DFT results

Task: estimate the r²SCAN + spin-orbit coupling result for Fe2Ge (Pnma, No. 62).
Answer: spin magnetization μ₀M 1.51 T